Simulation summary

Within LDA, orthorhombic SnTi₃ is found to have a DOS within ~0.4 eV of EF of 1.201 states/eV per atom.

Within r2SCAN+D4, a neutral N-on-P antisite in B3N2P [C222] (24-atom cell) is found to have a calculated largest eigenvalue gap in the neighborhood of the Fermi level of 2.184 eV and a calculated highest occupied to lowest unoccupied eigenvalue gap of 2.184 eV.

Within r2SCAN-L, V5MnSi2 [P-4m2] (remark: doubtful: the average over energy may be far from the value at the Fermi level itself, and can even change the other way) is found to have a DOS within ~0.4 eV of EF of 0.857 states/eV per atom.

Within LDA, the vanadium molybdenum boride V₃MoB₄ [Pm] (remark: doubtful: it includes the strain energy of another functional's geometry) is found to have a ΔEf of -0.80 eV atom⁻¹.

Within HSEsol, the (100) surface plane of barium strontium rhodium oxide BaSr₂RhO₅ [Immm] (7.6 Å slab) is found to have a calculated Eg of 1.18 eV.

Within r2SCAN, the (001) surface of EuHfS3 [Pnma] (12.9 Å film) is found to have a magnetic moment per atom of 1.40 μB/atom.

The (001) surface plane of barium silver hafnium selenide BaAg₂HfSe₄ [I222] (12.8 Å slab) was studied in sX-LDA, where its E_vac − E_VBM equals 5.79 eV.

the indium gallium aluminum antimonide InGaAl₃Sb₅ [R3m] was studied in MACE-MPA-0 (machine-learned potential), where its average volume per atom equals 31.0 Å3/atom.

Within PBEsol, the indium nickel oxide InNiO₃ [Pnma] is found to have a magnetic moment per atom of 0.14 μB/atom.

The (100) surface plane of hafnium cobalt germanide Hf₂CoGe₂ [P4/mbm] (6.2 Å slab) was studied in HSE06, where its vacuum work function equals 4.02 eV.

Within HSE06@PBE, a sheet of 4H-PbI2 [P63mc] (3 layers) is found to have an electron affinity (EA) of 3.67 eV.

Fe2Te3Se [Pm] was studied in HSE06, where its calculated largest eigenvalue gap in the neighborhood of the Fermi level equals 1.245 eV and its calculated highest occupied to lowest unoccupied eigenvalue gap equals 1.245 eV.